Simulation summary

According to r²SCAN0, Al2GaNP2 in P3m1 (at 4.5 GPa) has a theoretical band gap of 1.20 eV.